Calculated properties

With r2SCAN, we obtain for Ca2LaGa6 [P6/mmm] a per-atom electron population of the occupied Ga(4p) states of 2.5 and an occupied Ga 4p band center relative to the Fermi level of -2.38 eV.